Na2CaThSe4 in #10 by HSE06 hybrid DFT → computed direct gap E_g^dir 2.69 eV, computed band gap with SOC 2.59 eV, computed lowest direct bandgap including spin-orbit interaction 2.59 eV
Mn2ZrGe4O12 in #125 by r²SCAN+U → manganese 3d occupation number per atom 5.2, occupied Mn 3d band center relative to the valence band maximum -2.47 eV, zirconium 4d occupation number per atom 1.7, occupied Zr 4d band center relative to the valence band maximum -5.00 eV, germanium 4s occupation number per atom 0.5, occupied Ge 4s band center relative to the valence band maximum -8.96 eV